{"compound": "ScGe3BiTe6", "space_group": "R3m", "system": "at 2 GPa", "method": "rev-vdW-DF2", "remark": "doubtful: the average over energy may be far from the value at the Fermi level itself, and can even change the other way", "DOS within ~0.4 eV of E_F [states/eV per atom]": 0.319}
{"compound": "Pd2Sn", "space_group": "P6_3/mmc", "method": "r2SCAN", "volume [A^3/atom]": 17}